Simulation summary

According to PET-OMat-S (machine-learned potential), the ordered Ge$_{0.5}$Si$_{0.5}$O$_{2}$ (100) surface (Cmmm, No. 65) (12.1 Å thick) has a surface energy of 1.00 J/m2.
At the PET-MAD-S 1.6 (machine-learned potential) level, the fluorite-type NiSi$_{2}$ (111) surface (9.3 Å thick) shows a surface energy of 1.28 J/m2.
According to DFT (LDA), the (110) surface of TiMoN (Imma) (4.5 Å film) (remark: doubtful: it includes the strain energy of another functional's geometry) has a surface energy of 3.26 J/m2.
At the PBE+D3 level, the Zn$_{3}$S$_{2}$Se (010) surface (Cc, No. 9) (11.4 Å thick) (remark: doubtful: it includes the strain energy of another functional's geometry) shows a surface energy of 0.73 J/m2.
According to MEAM (force field), the (001) surface of MoPt2-type VPt2 (Immm) (12.6 Å film) has a surface energy of 2.91 J/m2.
According to DFT-PBE, the (100) surface of CoCu2 (C2/m) (12.2 Å film) (remark: doubtful: it includes the strain energy of another functional's geometry) has a surface energy of 1.80 J/m2.
At the RPBE level, the Sr$_{2}$MgB$_{2}$O$_{6}$ (100) surface (C2/m, No. 12) (7.9 Å thick) (remark: doubtful: it includes the strain energy of another functional's geometry) shows a surface energy of 0.85 J/m2.
According to DFT-PBEsol, the (010) surface of CaSc2ZrO6 (P21/c) (7.7 Å film) has a surface energy of 0.88 J/m2.
According to SevenNet-0 (machine-learned potential), the hexagonal La$_{2}$O$_{3}$ (10$\bar{1}$1) surface (P$\bar{3}$m1, No. 164) (8.9 Å thick) has a surface energy of 0.82 J/m2.
According to DFT-PBEsol, the Al$_{2}$GaAs$_{3}$ (100) surface (I$\bar{4}$m2, No. 119) (4.0 Å thick) has a surface energy of 0.64 J/m2.
At the PET-MAD-S 1.6 (machine-learned potential) level, the ordered Hg$_{0.5}$Zn$_{0.5}$S (11$\bar{2}$0) surface (P3m1, No. 156) (5.9 Å thick) shows a surface energy of 0.31 J/m2.
At the DFT-r2SCAN level, the Ca$_{2}$N (11$\bar{2}$0) surface (R$\bar{3}$m, No. 166) (7.1 Å thick) shows a surface energy of 0.88 J/m2.